Calculated properties

Calculations on the band of the O-H stretch of OH bonded to Si (one mode per cell) at the reacting site before the step O-SiMe3* + BCl3 → O-BCl2* + SiMe3Cl (earlier: SiMe3(NMe2) binds at O-H and loses NMe2 as HNMe2) on hydroxylated α-cristobalite SiO2(101) (single silanols, 4.9 OH/nm²) (computational cell 1.6 nm² in area) with DFT (PBEsol) (remark: not checked against measurements) yield an infrared intensity per cell for polarization perpendicular to the surface of 30 km/mol.